{"formula": "Rb₂Co₂NiS₄", "sg": "Fmmm, orthorhombic", "case": "(110) face, 7.3 Å film", "xc": "hybrid DFT (HSE06)", "max. atomic spin moment ms [μ_B]": 1.936}
{"formula": "Ba₂PoMnO₆", "sg": "Fm-3m, cubic", "case": "(110) face, 11.6 Å film", "xc": "HSE12", "remark": "not the ground state", "max. atomic spin moment ms [μ_B]": 2.881}